We ran ωB97X-D3(BJ) on gaseous TiCpBr3⁻ (doublet, anion of: tribromo(cyclopentadienyl)titanium) and found that its smallest Br–Ti–Cp(centroid) angle is 113 degrees and its ∠(Br–Ti–Cp)_max is 122 degrees.